* trigonal SrMg3Sb2H2 [P-3m1, No. 164], temperature: 600, doping: 20: r²SCAN n-type conductivity mass at 600 K and a doping level of 10²⁰ cm⁻³ 0.39 mₑ, complexity factor Nv*K* at an electron doping level of 10²⁰ cm⁻³ and T = 600 K 2.9, doping-optimised n-type power factor along the most favourable axis at 600 K for a 10 fs scattering time 47.2 μW/(cm K²), transport effective mass of holes for p = 10²⁰ cm⁻³ at 600 K 0.99 mₑ, complexity factor (p-type, 10²⁰ carriers/cm³, 600 K) 1.3, peak thermoelectric power factor (PF) for holes along the most favourable axis at 600 K with a constant relaxation time of 10 fs 43.4 μW/(cm K²)
* orthorhombic Cu2ZnSnSe4 [Pmm2, No. 25], temperature: 600, doping: 20: r²SCAN n-type conductivity mass at 600 K and a doping level of 10²⁰ cm⁻³ 0.36 mₑ, complexity factor Nv*K* at an electron doping level of 10²⁰ cm⁻³ and T = 600 K 2.0, doping-optimised n-type power factor along the most favourable axis at 600 K for a 10 fs scattering time 33.9 μW/(cm K²), transport effective mass of holes for p = 10²⁰ cm⁻³ at 600 K 0.85 mₑ, complexity factor (p-type, 10²⁰ carriers/cm³, 600 K) 2.8, peak thermoelectric power factor (PF) for holes along the most favourable axis at 600 K with a constant relaxation time of 10 fs 35.2 μW/(cm K²)
* hexagonal Li4CaAs2 [P6_3/mmc, No. 194], temperature: 600, doping: 20: r²SCAN with spin-orbit coupling n-type conductivity mass at 600 K and a doping level of 10²⁰ cm⁻³ 0.73 mₑ, maximum n-type power factor at 600 K (τ = 10 fs) 34.0 μW/(cm K²), doping-optimised n-type power factor along the most favourable axis at 600 K for a 10 fs scattering time 53.4 μW/(cm K²), transport effective mass of holes for p = 10²⁰ cm⁻³ at 600 K 0.87 mₑ, maximum p-type power factor at 600 K (τ = 10 fs) 15.4 μW/(cm K²), peak thermoelectric power factor (PF) for holes along the most favourable axis at 600 K with a constant relaxation time of 10 fs 19.0 μW/(cm K²)